Calculated properties

orthorhombic silicon monotelluride in Cmc21, No. 36, (010) plane strained biaxially by -1%
functional: rev-vdW-DF2
lowest optical phonon at the zone centre (negative if imaginary): 58.79 cm⁻¹

cubic Nb1 Ni1 Sn1 in F-43m, No. 216, P = 1.5 GPa
functional: HSE06
lowest optical phonon at the zone centre (negative if imaginary): 201.2 cm⁻¹

tetragonal Be2 Ge1 P4 Sn1 in I-4, No. 82
functional: PET-OMAD-S (machine-learned potential)
lowest optical phonon at the zone centre (negative if imaginary): 110.4 cm⁻¹

hexagonal barium dibromide in P-62m, No. 189, uniaxially strained by -3% along [1-100]
functional: r2SCAN
lowest optical phonon at the zone centre (negative if imaginary): 36.68 cm⁻¹
mean electronic relative permittivity: 3.466
long-wavelength refractive index (mean over directions): 1.862
experimental value: unstrained BaBr2 (orthorhombic, Pnma): refractive index = 1.75 (at 589 nm)

CsRbAu2O4 in Amm2, at 3 GPa
functional: AM05
lowest optical phonon at the zone centre (negative if imaginary): 50.48 cm⁻¹

hexagonal diamond (carbon)
functional: r2SCAN
lowest optical phonon at the zone centre (negative if imaginary): 541.2 cm⁻¹
mean lattice thermal conductivity at 300 K: 1780 W/(m K)
lattice thermal conductivity across the c axis at 300 K: 1824 W/(m K)
lattice thermal conductivity along the c axis at 300 K: 1691 W/(m K)
mean lattice thermal conductivity at 300 K with a single isotope of each element: 2313 W/(m K)
experimental value: C (diamond, Fd-3m): thermal conductivity = 21 W/(cm K); C (graphite, P63/mmc): thermal conductivity = 2000 W/(m K) (in the basal plane, 300 K), thermal conductivity = 0.06 W/(cm K) (along c, 298 K)

monoclinic K1 Se4 Te1 Tl1 in Cm, No. 8, (001) plane strained biaxially by +1.6%
functional: r2SCAN
lowest optical phonon at the zone centre (negative if imaginary): 29.63 cm⁻¹

tetragonal ordered Ga0.75Al0.25N in I-42m, No. 121, -4.5% [001] uniaxial strain, lateral dimensions fixed
functional: PBEsol
lowest optical phonon at the zone centre (negative if imaginary): 207.3 cm⁻¹

orthorhombic Hg2 Mg1 Te3 in Imm2, No. 44, P = 2 GPa
functional: PBEsol+D3(BJ)
lowest optical phonon at the zone centre (negative if imaginary): 15.32 cm⁻¹

BaCaNb2B8 in Immm
functional: PBEsol
lowest optical phonon at the zone centre (negative if imaginary): 116.1 cm⁻¹

monoclinic Ag2 Na2 S4 Th1 in C2/m, No. 12
functional: r2SCAN
lowest optical phonon at the zone centre (negative if imaginary): 42.15 cm⁻¹
mean electronic relative permittivity: 5.236
long-wavelength refractive index (mean over directions): 2.288

monoclinic Al2 Cu1 Ta3 in Pm, No. 6
functional: PBEsol
lowest optical phonon at the zone centre (negative if imaginary): 47.49 cm⁻¹

tetragonal Fe1 Pd5 V2 in I4/mmm, No. 139
functional: r2SCAN
remark: doubtful
lowest optical phonon at the zone centre (negative if imaginary): 96.61 cm⁻¹

tetragonal As2 Ga1 In2 Sb1 in I-4m2, No. 119
functional: PBEsol
lowest optical phonon at the zone centre (negative if imaginary): 38.55 cm⁻¹
mean lattice thermal conductivity at 300 K: 7.841 W/(m K)
lattice thermal conductivity across the c axis at 300 K: 8.787 W/(m K)
lattice thermal conductivity along the c axis at 300 K: 5.950 W/(m K)
mean lattice thermal conductivity at 300 K with a single isotope of each element: 7.871 W/(m K)

CaAuGe in P-6m2
functional: PET-OMat-S (machine-learned potential)
lowest optical phonon at the zone centre (negative if imaginary): 94.46 cm⁻¹

tetragonal ordered Cd0.5Hg0.5S in P-4m2, No. 115, P = 2 GPa
functional: HSE06
lowest optical phonon at the zone centre (negative if imaginary): 25.37 cm⁻¹